compound  symmetry  theory  ΔHf [eV/atom]  lab value
Na5GaGe2  Ibam  r²SCAN  -0.10  -
Mg2SnO4  Cmc21  r2SCAN0  -2.43  -
Sr3Ni4As4  Immm  r²SCAN  -0.79  -
LaAu9Zn3  C2/m  r²SCAN  -0.37  -
La3NiSi3  Imm2  r²SCAN  -0.77  -
SiS2  Fd-3m  r²SCAN  -0.59  SiS2 (Ibam): formation enthalpy = -250.6 kJ/mol, or -0.8658 eV/atom (298 K)
Sc4TiN5  C2/m  r²SCAN  -2.14  -
Ba2Ti3O8  P4bm  r²SCAN  -3.31  -
TmCr4Al8  I4/mmm  r²SCAN  -0.30  -
SrSnTeO6  P312  r²SCAN  -1.96  -
Sr2InTaO6  I4/m  HSE06  -2.76  -
La7Pt3  P63mc  r²SCAN  -0.84  -
BaSrZr2O6  Cmmm  r²SCAN  -3.57  -
Sc2NiGe  P21/m  GGA-PBEsol  -0.74  -
BiAsO4  P21/c  HSE06  -1.30  BiAsO4 (phase not stated): formation enthalpy = -795.21 kJ/mol, or -1.3736 eV/atom (298.15 K)
MgCdZn2Te4  I-42m  r2SCAN+rVV10  -0.64  -